According to r2SCAN, Nb$_3$VN$_5$ in Cm has an atomic volume of 10.8 Å³/atom. At the r2SCAN level, vanadium-site iron (Fe$_{V}$) (site 1 of 7) in V$_{15}$Mn in Cmmm (1 in 30) shows a unit-cell parameter a of 5.916 angstrom, a b lattice parameter of 8.235 angstrom, a cell length c of 8.464 angstrom, a mean dopant–neighbour distance over the 8 closest atoms of 2.531 angstrom and a per-atom volume change ΔV/V$_0$ of -1.085 %.